Calculated properties

Within PET-MAD-S 1.6 (machine-learned potential), MoZr2N (Immm) is found to have a shear modulus (Hill average) of 45.85 GPa, a Young's modulus (Hill average) of 124.3 GPa, a Poisson's ratio (Hill average) of 0.355, a longitudinal speed of sound in a polycrystal of 5.260 km/s, a transverse speed of sound in a polycrystal of 2.490 km/s and an elastic Debye temperature of 328.2 K.

Within DFT (PBEsol), HfTi2Zn3 (P4/mmm) is found to have a shear modulus (Hill average) of 51.79 GPa, a Young's modulus (Hill average) of 136.7 GPa, an elastic constant C11 of 151.4 GPa, an elastic constant C12 of 113.3 GPa, an elastic constant C13 of 114.6 GPa and an elastic constant C33 of 152.3 GPa.